First-principles data

Sr2CoCuP2 (P-6m2) by DFT-r2SCAN -> D(EF) 0.050 per eV per atom
Mn2CrV3P6O24 (P1) by r2SCAN+U -> logarithmic derivative of the magnetic moment with respect to volume 0.16, bulk modulus (K) 143 GPa
C7H6Cl2N2O (P21/c) by r2SCAN+rVV10 -> C 2p orbital occupancy per atom 2.6, centre of gravity of the occupied C 2p states with respect to the top of the valence band -4.65 eV, H 1s orbital occupancy per atom 0.6, centre of gravity of the occupied H 1s states with respect to the top of the valence band -5.99 eV, O 2p orbital occupancy per atom 4.7, centre of gravity of the occupied O 2p states with respect to the top of the valence band -2.82 eV
yttrium zirconium nitride YZr3N4 (Pm-3m) by DFT-r2SCAN -> bulk modulus B 238 GPa